Formula  System  Functional  Remark  Result
decomposition CH3NC(CH2)N* → CH2CN* + CH3N* on CuAl(001) in its η2 phase (Al/Cu-terminated, axes b < c < a)  -  r2SCAN+rVV10//rev-vdW-DF2  not checked against measurements  Δ_rE for separately adsorbed species 0.77 eV
H-terminated Si(111) (one H per surface Si atom)  etch step (*Si)3SiI + I2(g) → (*Si)2SiI2 + *SiI (I2 breaking the Si-Si back bond), 1.15 nm² cell  HSE06-D3(BJ)//r2SCAN+rVV10  not checked against measurements; a ligand bridges two atoms, which the equation doesn't show; other bonds change too  reaction energy from separated reactants to product 1.88 eV
bond-breaking step CH3OH* → CH3O* + H* on iodine-precovered molybdenum (110), 6.2 I nm⁻²  1.12 nm² cell  optB88-vdW//rev-vdW-DF2  not checked against measurements  Δ_rE for separately adsorbed species -1.37 eV
Ge(111), with one F on each top Ge atom  etch step (*Ge)GeF3 + Cl2(g) → *GeCl + GeClF3(g) (Cl2 breaking the last Ge-Ge back bond; once the site has reacted with 2 F2), 1.25 nm² cell  rev-vdW-DF2//r2SCAN+rVV10  not checked against measurements; an adsorbed atom starts beneath the surface  overall reaction energy, separated reactants to separated products -2.18 eV
elementary step CF2CCHCCF* → CCCHCCF2* + F* on the Al/Cu-terminated θ-CuAl2(101) surface  -  r2SCAN+rVV10//rev-vdW-DF2  not checked against measurements  Δ_rE for separately adsorbed species -1.98 eV
reaction Ru(dmbd)* → Ru(CH3C(CH)C(CH2)CH3)* + H* on Al/Ru-terminated RuAl(110)  dmbd: 2,3-dimethylbutadiene  r2SCAN+rVV10//rev-vdW-DF2  this method puts whole depositions too far uphill; the slab's lower magnetic state isn't used  Δ_rE for separately adsorbed species -0.31 eV
elementary step HCOOH* → COOH* + H* on the Ru(0001) surface precovered by 1.9 chd nm⁻²  1.59 nm² cell, chd: 1,3-cyclohexadiene  RPBE//rev-vdW-DF2  not checked against measurements  Δ_rE for separately adsorbed species -0.67 eV
MgF2(110)  ligand transfer F* + AlCl(CH3)2 → Cl* + AlF(CH3)2, which hands Cl to a top Mg atom (originally bonded to 5 F), 1.58 nm² cell  r2SCAN+rVV10  not checked against measurements; the ligand ends on another atom  energy of the separated products relative to the most strongly bound state found 2.29 eV
decomposition of chemisorbed or physisorbed Hf(NH3)I3 to surface-bound Hf(NH2)I3 and H on Hf/N-terminated HfN(100)  -  r2SCAN+rVV10//rev-vdW-DF2  this method puts whole depositions too far uphill  Δ_rE for separately adsorbed species -2.00 eV
(100) surface of Si0.5Ge0.5 in the 2×1 reconstruction with one H at each end of every dimer  etch step F2(g) → F (on a further Si) + F (on the site's own Si), with the surface's Ge-Si (the named bond) parted, and Ge-H formed (the first reaction of F2 near the Si-Ge back bond of (*Ge)2(*GeH)SiH), near the site: one Ge that starts bonded to Si at 2.39, Si at 2.40, Si at 2.44 and Ge at 2.45 Å, 1.22 nm² cell  r2SCAN+rVV10  not checked against measurements; one random arrangement of the alloy  reaction energy from separated reactants to product -5.90 eV
α-cristobalite SiO2(101) surface with 4.9 single silanol groups/nm²  reaction O-InMe2* + MeNH2 → O-InMe(NHMe)* + CH4 (co-reactant's ligand exchange; following O-H* + InMe3 → O-InMe2* + CH4; the grafted In is bonded to one O and one OH of the surface), 1.63 nm² cell  RPBE//r2SCAN+rVV10  not checked against measurements  reaction energy from separated reactants to separated products at the most favorable site found -0.42 eV
GaN(0001), with three Cl for every four top Ga atoms  etch step *GaCl2 + *N + HF(g) + HF(g) → *GaCl2-F + *N-H + HF(g), where F is shared with Ga and Ga (HF splitting its H-F bond over GaCl2 and N, with a second HF as the proton's relay), 1.05 nm² cell  rev-vdW-DF2//r2SCAN+rVV10  not checked against measurements; other bonds change too; the polar slab has an unscreened field  reaction energy from the separated reactants to the separated products, at the best site found 0.58 eV